Simulation summary

We ran SevenNet-l3i5 (machine-learned potential) on Pd1 Pt4 U1 (#216) and found that its formation energy per atom is -0.6 eV/atom.